{"compound": "Zn/Zr co-doped rocksalt AlN with 12.5% Zn and 12.5% Zr on the cation sites", "system": "stress-free, one quasi-random Al36Zn6Zr6N48 cell", "method": "r2SCAN+rVV10", "effective coordination number of Al": 5.8, "mean bond length of Al [Å]": 2.046, "effective coordination number of Zr": 5.8, "mean bond length of Zr [Å]": 2.156, "effective coordination number of Zn": 5.7, "mean bond length of Zn [Å]": 2.154}
{"compound": "CH2CH* dissociation into CH2* and CH* on Ru(10-15)", "method": "harmonic transition-state theory on optB88-vdW//rev-vdW-DF2", "remark": "the same calculation in rev-vdW-DF2 missed its lab check on barriers", "log10 of the forward rate constant in s⁻¹ (200 °C)": 2.8, "log10 of the forward rate constant in s⁻¹ (300 °C)": 4.7, "log10 of the forward rate constant in s⁻¹ (400 °C)": 6.0, "log10 of the backward rate constant in s⁻¹ (300 °C, per site at unit coverages)": 1.0}
{"compound": "Si", "system": "pair made of substitutional tellurium and chlorine in an interstitial position (Te_Si–Cl_i), charge +1", "method": "r2SCAN", "remark": "such values missed their lab check; one k-point can split like atoms by about 0.3 eV; the frozen core may make Si's shifts 10 to 20% too large", "initial-state Si 2p binding-energy shift from the perfect crystal (mean over 3 atoms 4.1 Å from the defect's centre) [eV]": 0.39, "initial-state Si 2p binding-energy shift from the perfect crystal (mean over 2 atoms 4.2 Å from the defect's centre) [eV]": 0.23, "initial-state Si 2p binding-energy shift from the perfect crystal (mean over 2 atoms 4.4 Å from the defect's centre) [eV]": 0.33, "initial-state Si 2p binding-energy shift from the perfect crystal (one atom 4.5 Å from the defect's centre) [eV]": 0.33, "initial-state Si 2p binding-energy shift from the perfect crystal (one atom 4.6 Å from the defect's centre) [eV]": 0.33}
{"compound": "gaseous BF3(OH2)", "system": "name: aquatrifluoroboron", "method": "ωB97M-V//ωB97X-D3(BJ)", "F 2p share of the orbital emptied by vertical ionization [%]": 75, "O 2p share of the orbital emptied by vertical ionization [%]": 25, "root-mean-square radius of the orbital emptied by vertical ionization [Å]": 1.6}
{"compound": "gas-phase reaction Ga(OEt)3 + NH3 → Ga(NH2)(OEt)2 + EtOH", "method": "transition-state theory on PBE0-D3(BJ)", "remark": "not checked against measurements; the saddle lies below the separated products; the reactants first form a complex; the barrier from the reactants' complex may be much higher", "log10 of the rate per molecule in s⁻¹ under 100 Pa of the co-reactant (200 °C)": 5.6, "log10 of the rate per molecule in s⁻¹ under 100 Pa of the co-reactant (300 °C)": 5.1, "log10 of the rate per molecule in s⁻¹ under 100 Pa of the co-reactant (400 °C)": 4.7}
{"compound": "W(CO)6 adspecies on the Si termination of tetragonal WSi2(112)", "method": "r2SCAN+rVV10//rev-vdW-DF2", "remark": "the same calculation in rev-vdW-DF2 missed its lab check", "adsorption energy (negative if bound) [eV]": -0.94, "formation energy (against W(s), CH4(g), H2O(g) and H2(g)) [eV]": 12.40}
{"compound": "Mn–Ni pair (neutral atoms, isolated)", "system": "lowest electronic state found, spin-unrestricted", "method": "scalar-relativistic r2SCAN", "net number of unpaired spins (0.25 Å apart)": 3, "net number of unpaired spins (0.3 Å apart)": 3, "net number of unpaired spins (0.35 Å apart)": 3, "net number of unpaired spins (0.4 Å apart)": 3, "net number of unpaired spins (0.45 Å apart)": 1, "net number of unpaired spins (0.5 Å apart)": 3}
{"compound": "a-TiO2 with an OH site density of 4.1 sites/nm²", "system": "reaction O-H* + TiCl4 → O-TiCl3* + HCl, 1.46 nm² cell, gas at 10 Pa", "method": "transition-state theory on r2SCAN+rVV10", "remark": "this method missed its lab check on sticking probabilities; a higher saddle may lie on the way; one patch of a glass that a learned potential made; the adsorbed molecule has a nearly broken bond", "log10 of the net rate per site in s⁻¹, ignoring competing reactions (150 °C)": 4.3, "log10 of the net rate per site in s⁻¹, ignoring competing reactions (250 °C)": 4.2, "log10 of the net rate per site in s⁻¹, ignoring competing reactions (350 °C)": 4.2, "log10 of the net rate per site in s⁻¹, ignoring competing reactions (450 °C)": 4.2}
{"compound": "gaseous RhI(CO)3", "system": "name: tricarbonyliodorhodium", "method": "r2SCAN-D4//ωB97X-D3(BJ)", "remark": "not checked against measurements", "vertical ionization energy [eV]": 8.63, "adiabatic ionization energy [eV]": 8.62, "adiabatic electron affinity [eV]": 2.00}
{"compound": "surface step Cu(CH3)* + H* → Cu* + CH4* on a Cu(111) surface", "method": "harmonic transition-state theory on RPBE//rev-vdW-DF2", "remark": "the saddle is only one stage's, and another may be higher; DFT didn't follow the whole path", "log10 of the forward rate constant in s⁻¹ (200 °C, per site at unit coverages)": 4.9, "log10 of the forward rate constant in s⁻¹ (300 °C, per site at unit coverages)": 6.4, "log10 of the forward rate constant in s⁻¹ (400 °C, per site at unit coverages)": 7.4, "log10 of the backward rate constant in s⁻¹ (300 °C, per site at unit coverages)": -0.3}
{"compound": "gas-phase dissociative ionization e⁻ + ZrMeF3 → ZrF3⁺ + CH3 + 2 e⁻", "method": "ωB97M-V//ωB97X-D3(BJ)", "remark": "not checked against measurements", "thermochemical threshold energy at 0 K [eV]": 11.06}
{"compound": "SiO2(10-11)", "space_group": "P3_121", "system": "α-quartz structure, 16.7 Å slab, relaxed in the 1×1 cell, a corrugated cut whose sides interlock by 0.76 Å, with O outermost on both sides", "method": "r2SCAN", "remark": "the slab may have begun to change phase, so it may depend on the thickness; the indices depend on the axes' setting, which may be turned 180° about c from the usual one; may be a surface state", "depth of the highest filled level below the vacuum level [eV]": 8.33}
{"compound": "vacancy-compensated Gd-doped Pca2₁ HfO2, Gd on 6.25% of cation sites and vacancies on 1.56% of O sites", "system": "stress-free, one quasi-random Hf30Gd2O63 cell, uniform polarization reversal with the polar and spacer layers swapping roles", "method": "HSE06 on r2SCAN+rVV10 geometries", "remark": "not checked against measurements; may be too low, as this method's own top may lie elsewhere; another path to the same state is lower", "switching barrier [meV per formula unit]": 51.2}
{"compound": "amorphous In-Ga-Zn oxide (In:Ga:Zn = 1:4:1)", "system": "Ga atom (bonded to 5 O; 3.47 Å from the defect) at an O vacancy (charge 0; the missing O was bonded to 1 In and 2 Ga; nearest metals Ga at 1.6 Å, Ga at 1.7 Å, In at 2.0 Å, Ga at 3.0 Å and Ga at 3.3 Å)", "method": "r2SCAN", "remark": "not checked against measurements; a learned potential made the glass; with the core hole its sign may differ", "initial-state Ga 1s binding-energy shift (relative to its element's mean in the defect-free film) [eV]": -0.27, "initial-state Ga 1s binding-energy shift (relative to the same atom without the defect) [eV]": -0.03}
{"compound": "added Ti atom in a-Ta50N32O18", "system": "relaxed from the largest voids, mean over sites", "method": "r2SCAN", "remark": "not checked against measurements; a learned potential made the glass; the glass settled further at some sites", "solution energy (against bulk Ti) [eV]": -1.46}
{"compound": "the reaction (CH3)2NNH2* + O* → CH3N(CH2)NH2* + OH* on Mo(110)", "method": "RPBE//rev-vdW-DF2", "activation barrier from the separately adsorbed reactants [eV]": 1.47}